In3SbTe6 (P21/m), substitutional tin on the antimony site, 1 in 4
functional: LDA
substitution energy: -0.3 eV

tysonite lanthanum(III) fluoride (P-3c1), substitutional oxygen on the fluorine site (next to 6 F and 3 La), 1 in 54
functional: HSE06
substitution energy: 4.1 eV

SrNbNO2 (P4mm), substitutional yttrium on the strontium site, 1 in 8
functional: r²SCAN+SOC
substitution energy: -0.2 eV

In3GaSe4 (P3m1), Pb substituting for Ga, 1 in 4
functional: PET-OMat-S+D3(BJ) (machine-learned potential)
substitution energy: 1.0 eV

TaNbW2C3 (R3m), substitutional nitrogen on the carbon site (site 3 of 3), 1 in 12
functional: HSE06
substitution energy: -0.6 eV

Ba2NiSbO6 (Fm-3m), substitutional silicon on the antimony site, 1 in 4
functional: BLYP
remark: doubtful: it includes the strain energy of another functional's geometry
substitution energy: -1.9 eV

Pd2Au5Zn (Pbam), substitutional nickel on the gold site (site 3 of 3), 1 in 20
functional: MACE-MPA-0 (machine-learned potential)
substitution energy: 0.4 eV

Se2S (P21), substitutional arsenic on the selenium site (site 2 of 2), 1 in 24
functional: HSE06+D3(BJ)
remark: doubtful: it includes the strain energy of another functional's geometry
substitution energy: 0.7 eV